HSE06-D3(BJ)//r2SCAN+rVV10 predicts that the reaction O-SiH(NMe2)2* + H2O → O-SiH(NMe2)(OH)* + HNMe2 (co-reactant's ligand exchange; following O-H* + SiH(NMe2)3 → O-SiH(NMe2)2* + HNMe2; the grafted Si is bonded to one O of the surface) on OH-terminated amorphous SiO2 (4.1 OH/nm²) (1.45 nm² cell) (remark: not checked against measurements; one patch of a glass that a learned potential made) has an adsorption energy before reaction (negative if bound) of -0.51 eV and a reaction energy (from the separated reactants to the separated products) of -0.21 eV.
r2SCAN+rVV10 gives the reaction SiHCl3(g) → SiHCl2* + Cl* (dissociative adsorption; the two halves go to the two atoms of one dimer) at whichever two nearby dimer atoms give the lowest path (bare Si and bare Si) on clean strained Si(001)-(2×1), ε_∥ = −3.0% (2.22 nm² cell) (remark: not checked against measurements) an adsorption energy before reaction (negative if bound) of -0.41 eV and a reaction energy (from the separated reactants to the product) of -2.40 eV.